When TiPt3SSe7 (space group Pm) is calculated with r2SCAN+D3(BJ), the shortest distance from Ti to its first shell of neighbours is 2.323 Å and the longest distance from Ti to its first shell of neighbours is 2.729 Å.